Computed values

We ran DFT-r2SCAN on monoclinic RbKPdTeO<sub>5</sub> (space group P2<sub>1</sub>/m) (remark: with most of the surface rearranged) and found that its elongation of the Wulff shape is 2.14, its degree of flatness of the equilibrium particle shape is 1.52, its dominant facet family's share of the equilibrium crystal shape (ECS) area is 44 %, its area-weighted mean surface energy from the Wulff construction is 0.55 J/m², its formation energy at a particle size of 5 nm is -1.251 eV atom⁻¹ and its sphericity (Wulff construction) is 0.80.
We ran DFT-r2SCAN on monoclinic La<sub>4</sub>Ni<sub>3</sub>Ir (space group Pm) and found that its elongation of the Wulff shape is 1.15, its degree of flatness of the equilibrium particle shape is 1.03, its dominant facet family's share of the equilibrium crystal shape (ECS) area is 14 %, its area-weighted mean surface energy from the Wulff construction is 0.91 J/m², its formation energy at a particle size of 5 nm is -0.230 eV atom⁻¹ and its sphericity (Wulff construction) is 0.94.
We ran r²SCAN+U on α-Mn<sub>2</sub>V<sub>2</sub>O<sub>7</sub> and found that its elongation of the Wulff shape is 1.24, its degree of flatness of the equilibrium particle shape is 1.06, its dominant facet family's share of the equilibrium crystal shape (ECS) area is 22 %, its area-weighted mean surface energy from the Wulff construction is 0.62 J/m², its formation energy at a particle size of 5 nm is -2.258 eV atom⁻¹ and its sphericity (Wulff construction) is 0.88.
We ran DFT-r2SCAN on Zr2Ti2C3 (space group C2/m) and found that its elongation of the Wulff shape is 1.01, its degree of flatness of the equilibrium particle shape is 1.07, its dominant facet family's share of the equilibrium crystal shape (ECS) area is 61 %, its area-weighted mean surface energy from the Wulff construction is 1.97 J/m², its formation energy at a particle size of 5 nm is -0.691 eV atom⁻¹ and its sphericity (Wulff construction) is 0.84.
We ran DFT-r2SCAN on triclinic Ba<sub>3</sub>LaBC<sub>25</sub>F<sub>5</sub> (space group P1) (remark: with most of the surface rearranged) and found that its elongation of the Wulff shape is 1.09, its degree of flatness of the equilibrium particle shape is 8.22, its dominant facet family's share of the equilibrium crystal shape (ECS) area is 72 % and its area-weighted mean surface energy from the Wulff construction is 0.57 J/m².
We ran DFT-r2SCAN on hexagonal RbAl<sub>6</sub>Si<sub>2</sub>F<sub>27</sub> (space group P6<sub>3</sub>/mmc) and found that its elongation of the Wulff shape is 1, its degree of flatness of the equilibrium particle shape is 3.2, its dominant facet family's share of the equilibrium crystal shape (ECS) area is 62 %, its area-weighted mean surface energy from the Wulff construction is 0.35 J/m², its formation energy at a particle size of 5 nm is -3.626 eV atom⁻¹ and its sphericity (Wulff construction) is 0.74.
We ran r²SCAN+rVV10 on Cs4Rb2C32Te9 (space group Pmm2) and found that its elongation of the Wulff shape is 1.05, its degree of flatness of the equilibrium particle shape is 9.62, its dominant facet family's share of the equilibrium crystal shape (ECS) area is 82 %, its area-weighted mean surface energy from the Wulff construction is 0.35 J/m² and its sphericity (Wulff construction) is 0.45.
We ran r²SCAN+rVV10 on chalcopyrite AgGaSe<sub>2</sub> and found that its elongation of the Wulff shape is 1.15, its degree of flatness of the equilibrium particle shape is 1, its dominant facet family's share of the equilibrium crystal shape (ECS) area is 38 %, its area-weighted mean surface energy from the Wulff construction is 0.49 J/m², its formation energy at a particle size of 5 nm is -0.418 eV atom⁻¹ and its sphericity (Wulff construction) is 0.93.